DFT results

Ge1 La1 Ni2 (Cmcm) by r2SCAN meta-GGA => calculated band gap 0.00 eV
Se4 Ta1 Te2 W2 (P3m1), constrained to the W2VSe4Te2 lattice by mBEEF => density of states within about 0.2 eV of the Fermi level 0.521 states/eV per atom